First-principles data

gallium nitride, (Cd_Ga + B_Ga) complex, charge 0, spin 1/2, about C1 symmetry, nucleus: B with 4 N at 1.61 to 1.67 Å, part of the defect, 1.61 Å from the atom with the most spin by HSE06 (remark: the sign means little, as η is near 1) → quadrupole coupling eQVzz/h of ¹¹B -0.20 MHz, field-gradient asymmetry η 0.98
magnesium oxide, (Ti_Mg + B_Mg) complex, charge +2, spin 1/2, about C1 symmetry, nucleus: Mg with 6 O at 2.07 to 2.24 Å, 2.94 Å from the atom with the most spin by DD-PBE0 on HSE06 geometries (remark: the isotropic part lacks core polarization) → isotropic ²⁵Mg hyperfine coupling a -0.46 MHz, axial ²⁵Mg hyperfine coupling b (A∥ = a + 2b) -0.17 MHz